Calculated properties

Formula; Case; Method; Remark; out-of-plane IR intensity per cell [km/mol]
low-cristobalite SiO2(101) (single-silanol coverage: 4.9 nm⁻²); band of the torsion of OH bonded to Sn (one mode per cell) at the reacting site before the step Sn-O-H* + HfCl4 → Sn-O-HfCl3* + HCl (earlier: SnCl4 binds at O-H and loses Cl as HCl, then H2O replaces the grafted group's Cl with OH, releasing HCl (three times)), 1.6 nm² cell; GGA-PBEsol; "not checked against measurements; less sure, as it couples to atoms that were held"; 1.9